First-principles data

We ran GGA-PBEsol on La4CuGaAs2F2 in P63/mmc and found that its volume per atom is 22.8 Å3/atom.